Computed values

carbon at the Σ3 (111)[1-10] symmetric tilt grain boundary in fcc iridium, one segregated atom for every 0.77 nm² of boundary by DFT (r2SCAN) (remark: this method missed its lab check) => segregation energy from an interstitial site in bulk Ir (negative if bound) (most stable site) 0.02 eV